Calculated properties

Be-doped polar orthorhombic ZrO2 (Pca2₁) with Be on 3.12% of cation sites and charge-compensating vacancies on 1.56% of O sites, (111) film at 0% biaxial strain, one quasi-random Zr31BeO63 cell, single domain, axis 1 the long one and 3 along the polarization as counted from fluorite by DFT (LDA) (remark: not checked against measurements) → elastic tensor component C44 76 GPa, elastic tensor component C55 62 GPa, elastic tensor component C66 116 GPa
amorphous In-Ga-Zn-O (In:Ga:Zn = 3:1:2), O atom (bonded to 2 In and 1 Zn; to 4 In without the defect; 1.78 Å from the defect) at an O vacancy (charge +2; the missing O was bonded to 3 In and 1 Zn; nearest metals Zn at 1.9 Å, In at 1.9 Å, In at 2.6 Å, In at 2.9 Å and In at 3.0 Å) by DFT-r2SCAN (remark: such values missed their lab check; a learned potential made the glass) → ¹⁷O quadrupole coupling C_Q (eQV_zz/h) -3.21 MHz, EFG tensor asymmetry 0.54
α-cristobalite SiO2(101) with 4.9 single silanols per nm², band of the Hf-O stretch of OH bonded to Hf (mixed with the Hf-O stretch of O bonded to two Hf; skeletal bend at Hf bonded to five O; one mode per cell) at the reacting site after the step Hf-O-H* + HfCl4 → Hf-O-HfCl3* + HCl (earlier: HfCl4 binds at O-H and loses Cl as HCl, then H2O replaces the grafted group's Cl with OH, releasing HCl (three times)), 1.6 nm² cell by DFT-PBEsol (remark: not checked against measurements; the product may have lower forms) → per-cell infrared absorption intensity for light polarized normal to the surface 2.4 km/mol
the reaction CCHO* + O* → CCO* + OH* on Ru(10-15) by rev-vdW-DF2 (remark: not checked against measurements) → ΔrE for separately adsorbed species 0.49 eV
cleavage of hydrogen from surface-bound CH3C(CH2)NCH, with CH3C(CH)NCH and H both staying adsorbed, on CoSi2(111) terminated by silicon by harmonic transition-state theory on RPBE//rev-vdW-DF2 → log10(kf/s⁻¹) at 200 °C 7.0, log10(kf/s⁻¹) at 300 °C 8.0, log10(kf/s⁻¹) at 400 °C 8.7, log10(k_rev/s⁻¹) at 300 °C, per site at unit coverages 8.1
a shorted capacitor of wurtzite AlN (0001) between MoO2-ended SrMoO3(001) electrodes, 8 cation planes thick, cubic perovskite SrMoO3 strained to fit the film, single domain by HSE06 band edges on the r2SCAN+rVV10 line-up (remark: this method missed its lab check; an electrode reconstructed; an interface reacted; sensitive to spin) → electron barrier Φe at the interface with negative bound polarization charge 3.68 eV, electron Schottky barrier height with polarization pointing toward the interface 2.34 eV, φBp at the interface where P points from the electrode into the film 1.95 eV, p-type SBH (polarization into the interface) 3.29 eV
orthorhombic-phase (100) Hf0.5Zr0.5O2 on top of a-SiO2, Zr atom (bonded to 6 O at 2.05 to 2.46 Å; 2.1 Å from the defect's centre; 3.6 Å into the orthorhombic Hf0.5Zr0.5O2 from the interface) at an O vacancy (charge -2; 1.8 Å into the orthorhombic Hf0.5Zr0.5O2 from the interface) in a stack by HSE06 ΔSCF (remark: atoms' shifts narrowly missed their lab check; one small model of the interface; the alloy is an ordered stand-in) → Zr 3d core-level shift relative to the same atom in the defect-free structure -2.64 eV
a 4-atom Al cluster on bare GaN(10-10), lowest flat-lying form by r2SCAN+rVV10 (remark: the program warned about an electronic state) → minimum Al–Al distance within the cluster 2.74 Å, shortest distance to a surface N atom 1.92 Å, cluster charge by Bader (QTAIM) partitioning 3.54 e, net spin magnetisation of the cluster by Hirshfeld partitioning 0.0 μ_B, adhesion energy of the cluster to the support, without cluster relaxation energy (positive = attractive) 9.99 eV
B-doped polar orthorhombic HfO2 (Pca2₁) with B on 6.25% of cation sites and charge-compensating vacancies on 1.56% of O sites, stress-free, one quasi-random Hf30B2O63 cell by HSE06 on r2SCAN+rVV10 geometries (remark: not checked against measurements) → computed band gap (counting any defect levels) 5.59 eV
gas-phase dissociation In(MeCp)Me⁻ (rearranged) → InMe + MeCp⁻ by ωB97M-V//ωB97X-D3(BJ) (remark: not checked against measurements) → dissociation energy D_0 1.23 eV
Mg-doped polar orthorhombic HfO2 (Pca2₁) with Mg on 3.12% of cation sites and charge-compensating vacancies on 1.56% of O sites, stress-free, one quasi-random Hf31MgO63 cell, uniform polarization reversal with oxygen crossing the cation planes, through Pbcm by DFT (LDA) (remark: the same calculation in r2SCAN+rVV10 missed its lab check; real films switch at far lower fields) → intrinsic Ec from the steepest slope of the path (forward) 18.0 MV/cm, intrinsic Ec from the steepest slope of the path (backward) 17.9 MV/cm
Hf silicate Hf-O scission by H2O2(aq) (cluster model HfF3-OSi(OH)3, no O-O scission), 3 further explicit waters, etchant at 1 mol/L, a path on which the metal first binds the new group by ωB97M-V/SMD//B3LYP-D4 (remark: this method missed its lab check; includes the metal's uptake of water; the metal may hold too few waters; forms with a further bridge, which can be much lower, were left out) → relative electronic energy of the product complex (separated reactants set to zero) -138.1 kJ/mol
Ir(PF3)3 adsorbed on the Ir (111) facet by optB88-vdW//rev-vdW-DF2 (remark: the same calculation in rev-vdW-DF2 missed its lab check; some starts fell apart, so it may be short-lived) → ΔEf [Ir(s), HF(g), PH3(g), H2(g) reference] -8.52 eV
Si-I, zinc–zinc complex (Zn_Si–Zn_Si), charge -1, spin 1/2, about C2h symmetry, nucleus: Si with 4 Si at 2.33 to 2.36 Å, 2.33 Å from the atom with the most spin, mean of 4 alike by DD-PBE0 on HSE06 geometries (remark: probably depends on the cell's size; the isotropic part lacks core polarization) → ²⁹Si isotropic hyperfine coupling constant 2.51 MHz, anisotropic HF interaction constant b for ²⁹Si (defined by A∥ = a + 2b) -0.80 MHz
gas-phase dissociative ionization e⁻ + TaCl(OEt) → TaCl⁺ + OEt + 2 e⁻ by PBE0-D3(BJ)//ωB97X-D3(BJ) (remark: not checked against measurements; a ground state's spin is unsure; a structure keeps a stray imaginary mode) → 0 K thermochemical threshold energy 12.62 eV
MoO2Cl adsorbed on the (110) facet of Mo3Si with Si as the terminating layer by rev-vdW-DF2 → vibrational zero-point energy change accompanying adsorption 0.04 eV, net Bader charge of the adsorbate -1.82 e, ΔWF on adsorption, 1.35 nm² per adsorbate 0.63 eV, highest unscaled harmonic adsorbate frequency ω_max 637 cm^-1
Si0.5Ge0.5(100)-(2×1) with the dangling bond of each dimer atom saturated by one H, tricarbonyl(trimethylenemethane)ruthenium adsorbed, 1.22 nm² cell by r2SCAN+rVV10 (remark: not checked against measurements; one random arrangement of the alloy) → ΔE_ads for the molecularly adsorbed state (negative = stable) -0.42 eV
amorphous ternary oxide containing indium and gallium in a mole ratio of 3 to 1, O atom (bonded to 4 In; to 3 In without the defect; 2.52 Å from the defect) at interstitial H (charge -1; as H on metal; nearest metals In at 1.9 Å, In at 2.0 Å, Ga at 3.0 Å, In at 3.1 Å and In at 3.4 Å) by HSE06 on r2SCAN geometries (remark: such values missed their lab check; a learned potential made the glass; usually not the lowest form at this charge; includes a lasting rearrangement of the glass; the sign means little, as η is near 1) → ¹⁷O quadrupole coupling C_Q (eQV_zz/h) 3.35 MHz
aqueous cleavage of the Sn-O bond of Sn(OH)3-OSn(OH)2CH3 (a cluster model of a tin-oxo resist) by water, 3 further explicit waters, in pure water, hydrolysis by r2SCAN-D4/SMD//B3LYP-D4 (remark: this method missed its lab check; includes the metal's uptake of water; the metal may hold too few waters; forms with a further bridge, which can be much lower, were left out) → Gibbs free energy of the reactant complex relative to the separated reactants at 25 °C -61.5 kJ/mol, free energy barrier to Sn–O bond breaking measured from the isolated reactants at 25 °C -21.6 kJ/mol, Gibbs free energy of the product complex relative to the separated reactants at 25 °C -26.3 kJ/mol
clean Mo(110) surface, surface Mo atom (bonded to 10 Mo, and to C of the adsorbate; level with the adsorbate-free surface's top heavy atom) beside intact adsorbed CO2, coverage 0.89 per nm² by r2SCAN on r2SCAN+rVV10 geometries (remark: at best metastable, as a reacted form is lower) → ground-state partial charge on Mo from Bader analysis 0.23 e, Bader charge on core-ionised Mo, counting the hole's positive charge -0.23 e
Mn-doped orthorhombic Pbcn HfO2 with 3.12% of cation sites doped and charge-compensating O vacancies on 1.56% of O sites, stress-free, one quasi-random Hf31MnO63 cell by DFT (LDA) (remark: not checked against measurements) → E − E_Pca2_1 132.7 meV per formula unit
am-InGaZnO4, O atom (bonded to 1 In and 2 Ga; 2.68 Å from the defect) at an O vacancy (charge +2; the missing O was bonded to 1 In, 1 Ga and 1 Zn; nearest metals Ga at 2.3 Å, In at 2.5 Å, Zn at 2.7 Å, Ga at 2.7 Å and Ga at 3.2 Å) by HSE06 on r2SCAN geometries (remark: such values missed their lab check; a learned potential made the glass) → ¹⁷O quadrupole coupling C_Q (eQV_zz/h) 6.47 MHz
fcc rhodium (111) junction containing 7.1 fluorine atoms per square nanometre at the interface, listed from the bottom up, close-packed rows parallel, the two leads aligned by DFT-PBEsol (remark: the same calculation in r2SCAN missed its lab check; an idealized interface) → work of separation at the weakest cut 2.48 J/m2
N in place of one Ta atom 0.6 Å below the N-terminated ε-TaN(10-11) surface, N relaxes off the site by BEEF-vdW on rescaled rev-vdW-DF2 geometries (remark: the same calculation in rev-vdW-DF2 missed its lab check on pure metals; metastable, as the impurity lies over 1 eV lower away from the site) → ΔE_sub (N from NH3(g) − 3/2 H2(g), Ta to Ta(s)) 2.62 eV
aqueous cleavage of the Si-O bond of C6H18O3Si3 (SMILES C[Si]1(C)O[Si](C)(C)[O:2][Si:1](C)(C)O1, between its mapped atoms) by acid hydrolysis with H3O⁺, 3 further explicit waters, etchant at 1 mol/L, associative path by LC-ωPBE-D3(BJ)/SMD//B3LYP-D4 (remark: this method missed its lab check; probably too high, as the hydronium must stay beside the bond) → Gibbs free energy of the reactant complex relative to the separated reactants at 25 °C 31.3 kJ/mol, ΔG at 25 °C from the separated reactants to the first transition state (Si–O bond formation with hydrogen transfer) 93.2 kJ/mol, Gibbs free energy of the first intermediate (adduct) relative to the separated reactants at 25 °C 86.1 kJ/mol, ΔG(IM2) relative to isolated reactants (adduct, T = 25 °C) 84.5 kJ/mol, free-energy change from the separated reactants to the second transition state (Si–O bond scission accompanied by hydrogen transfer) at 25 °C 88.6 kJ/mol, Gibbs free energy of the product complex relative to the separated reactants at 25 °C 44.7 kJ/mol
amorphous Al2O3 with 7.2 OH per nm², tricarbonyl(trimethylenemethane)ruthenium adsorbed on a full inhibitor layer of butylphosphonic acid (bound by BuPO3H2 + OH* → PC4H10O3* + H2O; 5.4 per nm²), 1.11 nm² cell by HSE06-D3(BJ)//r2SCAN+rVV10 (remark: not checked against measurements; one patch of a glass that a learned potential made; the reference layer relaxed to a lower form; the slab has a lower form) → ΔE_ads for the molecularly adsorbed state (negative = stable) -0.53 eV
Na-doped zincblende Zn0.67Mg0.33O (4.17% cation substitution) with charge-compensating vacancies on 2.08% of the O sites, stress-free, one quasi-random Zn30Mg16Na2O47 cell by r2SCAN+rVV10 → effective coordination number of O 3.9, average length of bonds to O 1.966 Å
W native oxide, modeled as a-WO3 with 4.1 OH/nm², reaction O-H* + Ru(EtCp)2 → O-Ru(EtCp)* + EtCpH (Ru(EtCp)2 = bis(ethylcyclopentadienyl)ruthenium) at a full inhibitor layer of butylphosphonic acid (bound by BuPO3H2 + OH* → PC4H10O3* + H2O; 1.4 per nm²), less one molecule per cell,, 1.46 nm² cell, gas at 10 Pa by transition-state theory on r2SCAN+rVV10 (remark: not checked against measurements; from a constrained structure, not a true saddle; one patch of a glass that a learned potential made; the separated products may be too high; with estimated vibrations) → log10 of the net turnover frequency in s⁻¹ at 150 °C, neglecting competing reactions -2.8, log10 of the net turnover frequency in s⁻¹ at 250 °C, neglecting competing reactions -0.7, log10 of the net turnover frequency in s⁻¹ at 350 °C, neglecting competing reactions -0.2
SiF3 adsorbed on Si-terminated MnP-type RhSi(011) (axes b < a < c) by r2SCAN+rVV10//rev-vdW-DF2 (remark: the same calculation in rev-vdW-DF2 missed its lab check) → E_f [HF(g)/SiH4(g)/H2(g) reference] -5.19 eV
[SiF2(OH)2] (solvent: water), tetrahedral, singlet by ωB97M-V/SMD//B3LYP-D4 with no outer waters → Si–F Wiberg BO 0.64, Wiberg bond order of the Si–hydroxide bond 0.80
amorphous In-Ga-Zn oxide (In:Ga:Zn = 4:1:1), O atom (neighbours Ga at 1.85 Å (which has 5 O), In at 2.05 Å (5 O), In at 2.05 Å (4 O)), defect-free, quenched sample 2 by DFT-r2SCAN (remark: not checked against measurements; a learned potential made the glass) → ΔEB(O 1s, initial state) with respect to the pristine-film O average 0.17 eV
hydroxylated monoclinic HfO2(001), with 7.6 bridging OH per nm², reaction O-H* + TaCl5 → O-TaCl4* + HCl (first ligand exchange), 1.06 nm² cell by HSE06-D3(BJ)//r2SCAN+rVV10 (remark: not checked against measurements) → ΔE_ads before reaction (negative if bound) -2.58 eV, energy of the separated products relative to the separated reactants, at the best site found -2.25 eV